{"formula": "bare monoclinic-phase ZrO2 (-111) substrate", "case": "surface Zr atom (bonded to 6 O, and to N of the adsorbate; 0.8 Å below the adsorbate-free surface's top heavy atom) beside intact adsorbed SiMe3(NHSiMe3), coverage 0.75 × 10¹⁴ cm⁻²", "xc": "r²SCAN ΔSCF on r²SCAN+rVV10 geometries", "remark": "its lab check passed, but had no case like this; at best metastable, as a reacted form is lower; less sure for a transition metal in a compound", "Zr 3d5/2 core-level shift with respect to the substrate line [eV]": -0.08, "initial-state term of ΔE_B(Zr 3d5/2) relative to the substrate line [eV]": -0.09, "final-state (screening) contribution to the Zr 3d5/2 binding energy shift from the substrate line [eV]": 0.01}